Simulation summary

According to DFT-r2SCAN, a neutral Zr vacancy in Zr5N6 [Cmcm] has an energy of a vacancy of the least electronegative element of 3.23 eV and a change of the net moment by a vacancy of 0.00 μB.
At the DFT-r2SCAN level, a neutral B vacancy in cubic BAs [F-43m] shows an energy of a vacancy of the least electronegative element of 2.85 eV and a change of the net moment by a vacancy of 1.19 μB.